Simulation summary

AlWO4 (space group C2/m) was studied in DFT-r2SCAN, where its B0 equals 266 GPa.

Within DFT-r2SCAN, C2ON2 (space group Pbcn) is found to have a B0 of 252 GPa.